HSE06-D3(BJ)//r²SCAN+rVV10 predicts that the reaction O-SiH2Me* + O3 → O-SiH2(OOOMe)* (oxidant's insertion; following O-H* + SiH3Me → O-SiH2Me* + H2; the grafted Si is bonded to one O of the surface) on α-cristobalite SiO2(101) with 4.9 single silanols per nm² (1.63 nm² cell) (remark: not checked against measurements; a lower path may exist; one determinant describes ozone poorly) has an activation barrier (from the adsorbed state) of 1.04 eV, a transition-state energy (relative to the separated reactants) of 0.82 eV, a reverse barrier of 3.79 eV and an overall barrier (largest rise from any state to a later one) of 1.04 eV.